## Hf₂Sn [Cmmm, No. 65], biaxially strained by +2% in the (100) plane
LDA results
density of states within about 0.2 eV of the Fermi level: 0.746 states/eV per atom
energy relative to the unstrained cell: 7.153 meV/atom
mean in-plane stress, positive in tension: 2.546 GPa

## CuIn₄AlSe₈ [P4̄2m, No. 111]
PET-OMAD-S (machine-learned potential) results
elastic constant C44: 25.32 GPa
Poisson's ratio (Hill average): 0.270
longitudinal speed of sound in a polycrystal: 3.256 km/s
transverse speed of sound in a polycrystal: 1.829 km/s
elastic Debye temperature: 202.9 K

## CuAl₂Se₃Br [Cm, No. 8], lattice fixed to that of CuAl₂Se₃I
r2SCAN results
static dielectric constant: 7.3

## Cd₈S₂Te₅Se [P1, No. 1]
r²SCAN+SOC results
remark: doubtful: it includes the strain energy of another functional's geometry
formation energy: -0.63 eV per atom